First-principles data

compound; system; method; remark; log10 uptake rate on W(110) minus log10 uptake rate on Si₃N₄ at 150 °C; log10 uptake rate on W(110) minus log10 uptake rate on Si₃N₄ at 250 °C
uncovered W(110) vs. NH₂/NH-terminated amorphous Si₃N₄ (4.3 and 4.3 per nm² respectively); "initial uptake of tetrakis(dimethylamido)molybdenum after the inhibitor (dimethylamino)trimethylsilane (100 Pa; a layer with a one-molecule gap in each cell wherever it stays), precursor pressure at the surface 10 Pa"; transition-state theory on rev-vdW-DF2//r²SCAN+rVV10 (no better than guessing on published processes); "this method missed its lab check on sticking probabilities; first steps on ideal surfaces, not a film's selectivity; one patch of a glass that a learned potential made; the reference surface relaxed to a lower form; the slab has a lower form; this approach missed its lab check on selectivity; uptake on W(110) may be too high"; 7.3; 7.2